* orthorhombic CoPd2 in #71: r²SCAN r²SCAN magnetocrystalline anisotropy field 5.3 T, magnetic hardness parameter κ (r2SCAN) 1.86, magnetic energy product limit calculated with r²SCAN 116 kJ/m³, r²SCAN-calculated μ_0M_s 0.76 T